DFT results

PBE+D3 predicts that chalcopyrite lithium indium ditelluride has a bulk modulus of 32 GPa. DFT (PBEsol) gives strontium metaniobate (space group P4/mmm) (biaxially strained by +2.25% in the (001) plane, cell otherwise fixed) a lowest optical phonon at the zone centre (negative if imaginary) of -227.4 cm⁻¹, a mean electronic relative permittivity of 6.269, a long-wavelength refractive index (mean over directions) of 2.504 and a birefringence (extraordinary less ordinary index) of -0.022.